| crystal | system | theory | remark | result |
|---|---|---|---|---|
| an O vacancy with added Cl near the interface of amorphous HfO2 on amorphous SiO2 | 2.7 Å into the amorphous HfO2 from interface 1 | r²SCAN | one site in one model; the glass itself may hold the carrier; involves a charge at which the stack's own anions bond to each other; the same calculation in HSE06 missed its lab check | ε(+3/+1) − E_VBM, a-HfO2 0.00 eV |
| O vacancy near the amorphous HfO2/amorphous Al2O3 interface | at a depth of 5.5 Å in amorphous HfO2 from interface 1, 3-fold coordinated by Hf | HISS | one site in one model; a metastable level in HSE06; not converged with the cell's size; a lower structure may be missing; the same calculation in HSE06 missed its lab check | ε(+2/+1) − E_VBM, a-HfO2 5.26 eV |